beta-Si3N4 (P63/m), C–C complex (C(Si)–C(N)), charge 0, Cs symmetry, local vibrational mode: the highest of 3, in a phonon gap
functional: DFT (r2SCAN)
remark: may lie within the host's longitudinal optical band
KE(N)/KE(mode) for N at 1.55 Å from defect C (maximum over 3 such atoms): 0.24
mode KE fraction carried by the defect C closest to N: 0.20
proportion of the vibrational mode's kinetic energy carried by an N neighbour 1.55 Å away from the C of the defect (2nd greatest share of 3 such neighbours): 0.12
kinetic energy distribution (KED) fraction for the defect C atom that is nearest to C: 0.06
mode kinetic energy fraction on N at 1.55 Å from the defect C atom (3rd highest value among 3 such neighbors): 0.05
squared amplitude of the normalized mass-weighted eigenvector on a Si atom 1.86 Å from the defect C: 0.04

polar orthorhombic (Pca21) Hf0.5Zr0.5O2 with Sb on 18.8% of the cation sites and compensating vacancies on 4.69% of the O sites, stress-free, one quasi-random Hf13Zr13Sb6O61 cell
functional: r2SCAN+rVV10
mass density: 7.805 g cm⁻³
effective polar phonon frequency: 289 cm⁻¹

C4H4NO2⁻ in aqueous solution, singlet; ligand, in any protonation state: succinimidate
functional: ωB97M-V/SMD//B3LYP-D4 with no outer waters
HOMO level: -9.296 eV
ε_LUMO (orbital may be diffuse): 1.234 eV
ΔG_solv (implicit solvent): -280.3 kJ/mol
dipole moment about the center of mass: 8.16 D

rhombohedral GaInZnO4 (R3m), As incorporated on the Ga sublattice (As(Ga)), ordered structure, neutral defects at 1 × 10²⁰ cm⁻³, 300 K, RTA
functional: PBEsol (partly with r2SCAN force constants) + T-matrix and Boltzmann transport
remark: the same calculation in r2SCAN missed its lab check; the real, disordered material conducts heat much less well
ν at 50% cumulative κL: 1.3 THz
phonon MFP Λ at κ_cum/κL = 50%: 230 nm

bare (111) face of copper, reaction HfCl4 → HfCl3* + Cl* at a full inhibitor layer of pyridine (bound by pyridine → C5H4N* + ½ H2; 4.7 per nm²), 1.48 nm² supercell, gas pressure 10 Pa
functional: transition-state theory on optB88-vdW//r2SCAN+rVV10
remark: not checked against measurements; the inhibitors move aside, over an unknown barrier; the product can fall back, so it assumes a further step that takes 1 s; with estimated vibrations
log10 of the net rate per site in s⁻¹ at 150 °C, for this reaction in the absence of competing ones: -19.4
log10 of the net rate per site in s⁻¹ at 250 °C, for this reaction in the absence of competing ones: -18.0
log10 of the net rate per site in s⁻¹ at 350 °C, for this reaction in the absence of competing ones: -17.0

zinc-blende GaAs, As on the Ga site (As(Ga)), charge +1, spin 1/2, about Td symmetry, nucleus: As with 4 Ga at 2.45 to 2.46 Å, 3.94 Å from the atom with the most spin, mean of 12 alike
functional: PBEsol on HSE06 geometries
⁷⁵As nuclear quadrupole coupling constant: 9.35 MHz
local spin population from Voronoi analysis: 0.010 electrons

two-atom system of uncharged H and Kr in free space, lowest-energy electronic solution found, classical scattering integral over the repulsive part of the pair potential, energy as ECM
functional: scalar-relativistic ωB97M-V
remark: not checked against measurements
cross section for momentum transfer at an energy of 100 eV: 1.01 Å²
cross section for momentum transfer at an energy of 300 eV: 0.433 Å²
cross section for momentum transfer at an energy of 1000 eV: 0.146 Å²
cross section for momentum transfer at an energy of 3000 eV: 0.0465 Å²

bare W(110), reaction CoCp2 → C10H9Co* + H* (by C-H scission; CoCp2 = bis(cyclopentadienyl)cobalt), 1.13 nm² cell
functional: optB88-vdW//r2SCAN+rVV10
remark: r2SCAN+rVV10 missed its lab check on barriers
transition-state energy relative to the separated reactants: -3.05 eV